* N₃SiTi₄ (P6₃/mmc, No. 194), face: (0 0 1), rich: N: r2SCAN surface energy of the most stable (001) termination in the N-rich limit 2.24 J/m^2, (001) work function (most stable termination, N-rich limit) 5.18 eV
* HgN₂Ti₃ (P6₃/mmc, No. 194), face: (0 0 1), rich: N: r2SCAN surface energy of the most stable (001) termination in the N-rich limit 0.91 J/m^2, (001) work function (most stable termination, N-rich limit) 4.60 eV